Simulation summary

When CPbSi6 (P-42m) is calculated with rMGGAC, the electronic density of states near the Fermi level (within about 0.2 eV) is 0.123 states/eV per atom.
We ran r²SCAN on HfCoGe2 (P4/nmm) (+4.5% biaxial strain in the (110) plane) and found that its calculated Eg is 0.00 eV.
We ran HSE06 on Al2Ga2N5Sc (R3m) (+0.5% (0001) biaxial strain) and found that its lattice strain perpendicular to the (0001) planes is -0.225 %.
We ran rVV10 on Bi4S3Te3 (Pmn21) and found that its ΔHf is -0.28 eV/atom.
We ran PBEsol on InNZr3 (Pmmm) (remark: without LO-TO splitting) and found that its highest phonon wavenumber at q = 0 (without LO–TO splitting) is 572 cm-1.
We ran HLE17 on B2NP (Pmn21) and found that its calculated Eg is 1.39 eV.
When HfPtSSe3 (P3m1) (+4.5% (0001) biaxial strain) is calculated with r²SCAN+D3(BJ) (remark: without LO-TO splitting), the highest phonon wavenumber at q = 0 (without LO–TO splitting) is 278 cm-1.
We ran r²SCAN on rock-salt zinc oxide (Fm-3m) (-0.5% [111] uniaxial strain) and found that its static dielectric constant κ is 24.0. Measurements on unstrained ZnO (wurtzite, P63mc) find a static permittivity of 8.5 (averaged).
When La2GaFeO6 (R-3) is calculated with r²SCAN (remark: not the ground state), the softest optical mode frequency at q = 0 (negative if unstable) is 24.59 cm-1.
We ran rVV10 on AlGaSSe2 (R3m) and found that its calculated direct band gap is 1.264 eV.
We ran r²SCAN on Cu2Ga2La (I4/mmm) (remark: without LO-TO splitting) and found that its highest phonon wavenumber at q = 0 (without LO–TO splitting) is 204 cm-1.
When Al2AsO8P (Cmmm) (sheared by +3.6% between the [001] and [100] axes) is calculated with HSE06, the calculated Eg is 4.12 eV.
We ran LDA on TaNb5Fe2 (I4/mmm) and found that its magnetic moment per atom is 0.09 μ_B/atom.
We ran r²SCAN on Al2AsGaP2 (P3m1) (P = 0.5 GPa) (remark: without LO-TO splitting) and found that its highest phonon wavenumber at q = 0 (without LO–TO splitting) is 444 cm-1.
We ran r²SCAN+rVV10 on AgO2F6 (P-1) (at 1 GPa) and found that its maximum site-projected spin moment is 0.329 μ_B.
When BeS2Se2Zn3 (Cmm2) (-1% (001) biaxial strain) is calculated with r²SCAN (remark: without LO-TO splitting), the highest phonon wavenumber at q = 0 (without LO–TO splitting) is 476 cm-1.